First-principles data

HSE run on RbKNaSb [P-6m2] finished: transverse elastic wave velocity in the polycrystal = 1.801 km/s, Debye temperature from elastic constants = 174.0 K
GGA-PBEsol run on Zr3TiAs4 [P3m1], at 7.5 GPa finished: theoretical E_g = 0.00 eV
SevenNet-0 (machine-learned potential) run on La6Co2Mn [#162] finished: volume per atom = 31.2 A^3/atom
r2SCAN0 run on LiGaMn2O6 [#146], ferromagnetic (0001) planes stacked antiferromagnetically finished: magnetization M = 0.00 μ_B/atom
PET-OMat-S (machine-learned potential) run on K2NiH4 [#139] finished: formation enthalpy = -0.19 eV atom⁻¹
MACE-MPA-0 (machine-learned potential) run on YMn2GeSi [#107] finished: formation enthalpy = -0.59 eV atom⁻¹
rVV10 run on C4H6N4O3Se2 [#2], (100) plane strained biaxially by -2.4% (remark: doubtful) finished: directional harmonic mean hole mass ⟨1/m_h*⟩⁻¹ = 4.679 m_e
r²SCAN run on MgTe [Fm-3m], -0.5% uniaxial strain along [001] finished: threshold energy for strong absorption (10 per micrometer) = 3.012 eV, R(589 nm) = 26.10 %, refractive index n (λ = 589 nm) = 3.089, Im(ñ) at 589 nm = 0.000, refractive index n (λ = 193 nm) = 1.710, Im(ñ) at 193 nm = 2.780